Computed values

According to HSE06-D3(BJ)//r2SCAN+rVV10, the etch step (*O)3Si(OH) + H2O(g) → (*O)2Si(OH)2 + *OH (H2O breaking the Si-O back bond) on a-SiO₂ with 2.1 OSiMe3/nm² and 2.1 OH/nm² (Si site, reactant r(Si-O) = 1.60, 1.61, 1.62, 1.65 Å, rupture of the 1.65 Å bond, A_cell = 1.45 nm²) (remark: one patch of a glass that a learned potential made; one site of one small amorphous model) has a computed electronic gap of the starting thin slab model, counting surface states of 6.50 eV, an energy of the highest occupied state of the initial slab, referenced to vacuum of -7.68 eV, an E_LUMO (slab, before reaction, vs. vacuum) of -1.18 eV, a computed transition-state bandgap of the thin slab with surface states of 5.66 eV and a computed post-reaction thin-slab bandgap (products adsorbed, surface states included) of 6.47 eV.
At the HSE06-D3(BJ)//r2SCAN+rVV10 level, the etch step (*Si)(*SiH)2SiH + H2O(g) → (*Si)(*SiH)2Si(OH) + H2(g) (H2O replacing H) on (110) surface of silicon with every outermost atom terminated by a single hydrogen atom (lateral cell size: 1.25 nm²) (remark: its k-points omit Γ, so the gap may be too wide) shows a computed electronic gap of the starting thin slab model, counting surface states of 2.51 eV, an energy of the highest occupied state of the initial slab, referenced to vacuum of -5.54 eV, an E_LUMO (slab, before reaction, vs. vacuum) of -3.03 eV, a computed transition-state bandgap of the thin slab with surface states of 2.47 eV, a computed electronic gap of the thin product slab (surface states included, no gas-phase products present) of 2.51 eV and a highest occupied energy level of the slab relative to vacuum after the reaction step and removal of any gaseous product of -5.63 eV.
According to r2SCAN+rVV10, the etch step (*N)3Si(NH2) + HF(g) → (*N)3SiF + NH3(g) (HF replacing NH2, with a neighbouring group of the surface as the proton's relay) on amorphous Si₃N₄ surface terminated with 4.3 NH₂ and 4.3 NH per nm² (Si site, reactant r(Si-N) = 1.72, 1.75, 1.77, 1.77 Å, rupture of the 1.72 Å bond, A_cell = 1.16 nm²) (remark: its edge-sharing tetrahedra may be unusually reactive; one patch of a glass that a learned potential made; one site of one small amorphous model; the surface is metastable, as it has a lower form) has a computed electronic gap of the thin product slab (surface states included, no gas-phase products present) of 3.86 eV.